Calculated properties

TASK on r2SCAN geometries predicts that CdTe (F-43m) with P on 3.12% of the Te sites (4.5×10²⁰ cm⁻³) (periodic array of neutral dopants, at the undoped r2SCAN+rVV10 lattice, no spin-orbit coupling) (remark: the same calculation in HSE06 missed its lab check) has a calculated ΔEg on doping (host-like band edges) of -0.031 eV.
DFT-r2SCAN predicts that 4H-SiC (space group P6₃mc) with 1.56% of the Si atoms replaced by Mn (7.6×10²⁰ cm⁻³) (r2SCAN cell dimensions of the dopant-free crystal, periodic neutral dopants, k site 4-fold coordinated by C, local point group 3m, spin-orbit effects excluded) (remark: not checked against measurements; another form is close in energy, and other methods may prefer it) has a calculated ΔEg on doping (host-like band edges) of 0.023 eV.